Calculated properties

At the r2SCAN level, SrIn2 (#194) shows a mean atomic volume of 29.8 Å³/atom.
At the r2SCAN level, YMgZn2 (Fm-3m) shows a mean atomic volume of 19.5 Å³/atom.